InGa4P5 [Cm], on the lattice of InGa4As5; PBEsol; direction-averaged hole mass mh (harmonic mean) 0.115 mₑ
3R-YCuO₂, +3% biaxial strain parallel to (0001), zero out-of-plane strain; PBEsol; direction-averaged hole mass mh (harmonic mean) 1.681 mₑ; strain energy per atom 18.92 meV atom⁻¹; half-trace of the in-plane stress tensor (compression negative) 6.861 GPa
C22H12S4 [P-1]; HSE06+D3 (remark: doubtful); direction-averaged hole mass mh (harmonic mean) 3.846 mₑ
YIn₃AlN₅ (yttrium indium aluminum nitride) [Imm2, no. 44], using the ScIn₃AlN₅ cell parameters; mTASK; direction-averaged hole mass mh (harmonic mean) 0.618 mₑ
Ga₂TeSe₄ [I4/m, no. 87], uniaxial [001] strain of +2%, laterally clamped; r²SCAN; direction-averaged hole mass mh (harmonic mean) 1.171 mₑ; strain energy per atom 2.543 meV atom⁻¹; uniaxial stress σ (positive in tension) 1.626 GPa
Al₄As₃Sb [R3m, no. 160]; PBEsol; direction-averaged hole mass mh (harmonic mean) 0.250 mₑ
C₃H₃BrN₂Se₃ [P2₁/m, no. 11]; LDA; direction-averaged hole mass mh (harmonic mean) 1.237 mₑ
KYbBr₃ (potassium ytterbium bromide) [Pm3̄m, no. 221]; GAM (remark: doubtful); direction-averaged hole mass mh (harmonic mean) 1.478 mₑ
CaGaAsO [P6₃mc, no. 186]; PBEsol; direction-averaged hole mass mh (harmonic mean) 0.210 mₑ; Hill shear modulus 37.81 GPa; polycrystalline Young's modulus (Hill) 95.56 GPa; C11 142.2 GPa; C12 51.38 GPa
RbMnBiCl₆ (rubidium manganese bismuth chloride) [P312, no. 149]; TASK (remark: doubtful); direction-averaged hole mass mh (harmonic mean) 5.646 mₑ
MgMnF₆ (magnesium manganese fluoride) [P312, no. 149]; AM05 (remark: doubtful); direction-averaged hole mass mh (harmonic mean) 5.210 mₑ
CdTiSeO₆ [P3̄1c, no. 163]; OFR2; direction-averaged hole mass mh (harmonic mean) 1.580 mₑ
FrRb2TaTe4 [P-42m], P222 order with 67% unlike pairs; PBEsol; direction-averaged hole mass mh (harmonic mean) 0.900 mₑ; ΔE relative to the I4̄2m configuration 6.523 meV atom⁻¹
Cu₂ZnSiSe₂Te₂ [C2, no. 5]; LDA; direction-averaged hole mass mh (harmonic mean) 0.193 mₑ
Na₄SrAs₂ (sodium strontium arsenide) [R3̄m, no. 166]; r²SCAN; direction-averaged hole mass mh (harmonic mean) 0.617 mₑ
Kr [P63/mmc], at 1 GPa; MS2; direction-averaged hole mass mh (harmonic mean) 2.050 mₑ